Computed values

[YF(OH)(H2O)6]⁺ dissolved in water, DD-8 geometry, singlet by B3LYP-D4/C-PCM with 12 explicit outer waters -> average yttrium–fluorine bond length 2.226 Å, mean Y–O(hydroxido) bond length 2.274 Å, average Y–OH₂ bond length 2.455 Å, number of hydrogen bonds donated to outer-sphere water molecules 11, number of H-bonds accepted from outer-shell waters 6
aqueous [YF5(H2O)]²⁻, octahedral, singlet by B3LYP-D4/C-PCM with 12 explicit outer waters -> average yttrium–fluorine bond length 2.192 Å, average Y–OH₂ bond length 2.470 Å, number of hydrogen bonds donated to outer-sphere water molecules 2, number of H-bonds accepted from outer-shell waters 11